ZrTi2Nb2N5 [I4mm], (110) surface, 6.5 Å film
functional: r2SCAN+D3(BJ)
remark: doubtful
electronic DOS in a window of about ±0.2 eV centered on the Fermi energy: 0.427 states/eV per atom

Mg10Zn3Ga3 [P-62m], Sn_{Mg} (next to 3 Ga, 2 Mg and 3 Zn), 1 in every 20 substituted
functional: HSE06
remark: doubtful: it includes the strain energy of another functional's geometry
substitutional energy: 0.4 eV